First-principles data

wolframite-type VInO4 (P2/c, monoclinic)
functional: the Bethe-Salpeter equation for an X-ray absorption spectrum (on r²SCAN's bands)
remark: at one of O's 2 sites
BSE absorption cross-section at the first O K-edge peak: 2.21 Mb

K4PdP2O8 (P-1, triclinic)
functional: the Bethe-Salpeter equation for an X-ray absorption spectrum (on r²SCAN's bands)
remark: at one of O's 4 sites
BSE absorption cross-section at the first O K-edge peak: 1.46 Mb

Na3Y3(BO3)4 (P63mc)
functional: the Bethe-Salpeter equation for an X-ray absorption spectrum (on r²SCAN's bands)
remark: at one of O's 3 sites
BSE absorption cross-section at the first O K-edge peak: 1.94 Mb

CuLuO3 (Pnma, orthorhombic), element: O, site: O1
functional: the Bethe-Salpeter equation for an X-ray absorption spectrum (on r²SCAN's bands)
remark: at one of O's 2 sites
BSE absorption cross-section at the first O K-edge peak: 2.24 Mb